Simulation summary

At the r2SCAN level, ScPdSn (P$\bar{6}$2m) shows a mean imaginary part of the interband dielectric function from 800 to 2500 nm of 24.
According to r2SCAN, Ta2NbPt (P42/mmc) has a mean imaginary part of the interband dielectric function from 800 to 2500 nm of 57.
At the r2SCAN level, Mg$_4$Ag$_3$ (R$\bar{3}$) shows a mean imaginary part of the interband dielectric function from 800 to 2500 nm of 16.
According to r2SCAN+rVV10, Y$_3$BiSe$_2$ (P$\bar{3}$m1) has a mean imaginary part of the interband dielectric function from 800 to 2500 nm of 18.
According to r2SCAN, Sr$_2$AlSn (P2$_1$/m) has a mean imaginary part of the interband dielectric function from 800 to 2500 nm of 9.4.
At the r2SCAN level, TaV$_2$C$_2$ (R$\bar{3}$m) shows a mean imaginary part of the interband dielectric function from 800 to 2500 nm of 33.
At the r2SCAN level, SrRh$_2$InSi (P4/nmm) shows a mean imaginary part of the interband dielectric function from 800 to 2500 nm of 37.
According to r2SCAN, Cu2MnInS4 (I-42m) has a mean imaginary part of the interband dielectric function from 800 to 2500 nm of 4.0.
At the r2SCAN+rVV10 level, La3SnS2 (Immm) shows a mean imaginary part of the interband dielectric function from 800 to 2500 nm of 9.7.
According to r2SCAN, PrNi$_2$Ge$_2$ (I4/mmm) has a mean imaginary part of the interband dielectric function from 800 to 2500 nm of 20.
At the r2SCAN level, anti-CdI2-type Ti$_2$O shows a mean imaginary part of the interband dielectric function from 800 to 2500 nm of 25.
At the r2SCAN level, Y$_3$Pd$_7$P$_4$ (C2/m) shows a mean imaginary part of the interband dielectric function from 800 to 2500 nm of 26.